Calculated properties

RPBE on r²SCAN geometries predicts that Pd-site Ga in amorphous Pd80Si20 (site average) (remark: not checked against measurements; a learned potential made the glass; some hops end in hardly any well; only 1 site gave a value; sites were chosen for an easy hop of the host's atom) has a barrier to hop into a neighbouring Pd vacancy of 0.21 eV.